Compound	Symmetry	Theory	Remark	Result
Cd2SnGeP4	I-4	r2SCAN + SOC	The undoped crystal's own electrons and holes change the coefficient by 10 μV/K or more up to 10¹⁸ per cm³ at 900 K, and the second set's often at heavier doping and lower temperature too. Those values hang on the gap, and on giving electrons and holes the same relaxation time. r2SCAN usually makes a gap too narrow. HSE06 gives these bands a gap of 1.44 eV	undoped carriers of each sign (600 K) 5.9e+14 per cm³; undoped carriers of each sign (900 K) 3.8e+16 per cm³
Ag2CaF6Pd	C2/m, no. 12	r2SCAN + SOC	The undoped crystal's own electrons and holes change the coefficient by 10 μV/K or more up to 10¹⁸ per cm³ at 900 K, and the second set's often at heavier doping and lower temperature too. Those values hang on the gap, and on giving electrons and holes the same relaxation time. r2SCAN usually makes a gap too narrow. HSE06 gives these bands a gap of 3.35 eV; The holes are so heavy that they may hop rather than move in bands, which the calculation assumes	undoped carriers of each sign (900 K) 1.3e+17 per cm³
As6Ca5Ga2	Pbam, no. 55	r2SCAN + SOC	The undoped crystal's own electrons and holes change the coefficient by 10 μV/K or more up to 10¹⁹ per cm³ at 600 K and up to 10²⁰ at 900 K, and the second set's often at heavier doping and lower temperature too. Those values, of which some even have their sign reversed, hang on the gap, and on giving electrons and holes the same relaxation time. r2SCAN usually makes a gap too narrow. HSE06 gives these bands a gap of 0.69 eV	undoped carriers of each sign (300 K) 1.9e+16 per cm³; undoped carriers of each sign (600 K) 2.1e+18 per cm³; undoped carriers of each sign (900 K) 1.3e+19 per cm³
As4BaSr2	Fdd2, no. 43	HSE06 + SOC	-	undoped carriers of each sign (600 K) 3.2e+15 per cm³; undoped carriers of each sign (900 K) 2.3e+17 per cm³
Ge5Te4S	Imm2	r2SCAN + SOC	The undoped crystal's own electrons and holes change the coefficient by 10 μV/K or more up to 10¹⁹ per cm³ at 600 K and up to 10¹⁹ at 900 K, and the second set's often at heavier doping and lower temperature too. Those values hang on the gap, and on giving electrons and holes the same relaxation time. r2SCAN usually makes a gap too narrow. HSE06 gives these bands a gap of 0.47 eV	undoped carriers of each sign (300 K) 4.1e+16 per cm³; undoped carriers of each sign (600 K) 2.2e+18 per cm³; undoped carriers of each sign (900 K) 1.3e+19 per cm³
As2SrZn2	P-3m1, no. 164	HSE06 + SOC	-	undoped carriers of each sign (600 K) 9.2e+14 per cm³; undoped carriers of each sign (900 K) 6.2e+16 per cm³
PtIn6Ga2O8	Fm-3m	r2SCAN + SOC	The undoped crystal's own electrons and holes change the coefficient by 10 μV/K or more up to 10¹⁸ per cm³ at 600 K and up to 10¹⁹ at 900 K, and the second set's often at heavier doping and lower temperature too. Those values, of which some even have their sign reversed, hang on the gap, and on giving electrons and holes the same relaxation time. r2SCAN usually makes a gap too narrow. HSE06 gives these bands a gap of 1.47 eV; The holes are so heavy that they may hop rather than move in bands, which the calculation assumes	undoped carriers of each sign (600 K) 2.1e+16 per cm³; undoped carriers of each sign (900 K) 5.8e+17 per cm³
BaLaAuTeSe2	Cmcm	HSE06 + SOC	-	undoped carriers of each sign (900 K) 3.6e+15 per cm³
IrLaO3	Pnma, no. 62	r2SCAN + SOC	The undoped crystal's own electrons and holes change the coefficient by 10 μV/K or more up to 10¹⁹ per cm³ at 900 K, and the second set's often at heavier doping and lower temperature too. Those values hang on the gap, and on giving electrons and holes the same relaxation time. r2SCAN usually makes a gap too narrow. HSE06 gives these bands a gap of 2.16 eV	undoped carriers of each sign (600 K) 2.1e+16 per cm³; undoped carriers of each sign (900 K) 1.2e+18 per cm³
Cs2Ni3Se4	Fmmm, no. 69	HSE06 + SOC	-	undoped carriers of each sign (900 K) 2.2e+15 per cm³
Rh2Se3	Pbcn, no. 60	HSE06 + SOC	-	undoped carriers of each sign (300 K) 4.4e+17 per cm³; undoped carriers of each sign (600 K) 8.1e+18 per cm³; undoped carriers of each sign (900 K) 3.2e+19 per cm³
cubic BaBiO3	Fm-3m, no. 225	r2SCAN + SOC	The undoped crystal's own electrons and holes change the coefficient by 10 μV/K or more up to 10²⁰ per cm³ at 300 K, up to 10²¹ at 600 K and up to 10²¹ at 900 K, and the second set's often at heavier doping and lower temperature too. Those values, of which some even have their sign reversed, hang on the overlap, and on giving electrons and holes the same relaxation time. r2SCAN can close a real gap. HSE06 gives these bands a gap of 0.26 eV	undoped carriers of each sign (300 K) 6.6e+19 per cm³; undoped carriers of each sign (600 K) 1.2e+20 per cm³; undoped carriers of each sign (900 K) 1.8e+20 per cm³